rhombohedral LiNbO₃ [R3c] was studied in r²SCAN, where its hole mass in the heaviest direction equals 5.32 mₑ, its holes' distance to the next band at their edge equals 0.00 eV, its electrons' least distance to the next band, among the states near their edge equals 0.00 eV, its holes' least distance to the next band, among the states near their edge equals 0.00 eV and its complexity factor of the electrons equals 10.9.
SrCaTiO₄ [I4mm] was studied in r²SCAN, where its formation energy equals -3.3 eV per atom.
Within r²SCAN+rVV10, CsReO₄ [Pnma] is found to have a change of the mean refractive index with pressure of 36.56 10⁻³ per GPa, a largest stress-optic coefficient of 8.7 per TPa, a largest acousto-optic figure of merit for longitudinal sound of 39.27 10⁻¹⁵ s³/kg and a largest Brillouin figure n⁷p²/ρv of 249.7 10⁻⁹ m² s/kg.
Within HSE06, Li2Mg2O(O2)2 [P-3m1] is found to have a calculated least direct gap of 4.13 eV.
Hg₃Cl₂ [C2/m] was studied in r²SCAN+rVV10, where its volume equals 26 Å³ per atom.
ScP₃O₈F₂ [C2] was studied in r²SCAN, where its static dielectric constant equals 4.
Ba₂TiSnO₆ [R3̄m] was studied in r²SCAN, where its calculated Kane energy of the transition across the least direct gap equals 0.00 eV.
YAgS₂ [R3̄m] was studied in r²SCAN, averaged at 300 K, where its mean hole mass equals 0.68 mₑ.